BaTiSe3 (space group P63/mmc)
functional: PET-OMat-S (machine-learned potential)
formation energy per atom: -1.5 eV/atom

LuTaSe4 (space group P2/c)
functional: PBE0
calculated direct band gap: 1.874 eV
median photon energy hν for optical transitions: 4.881 eV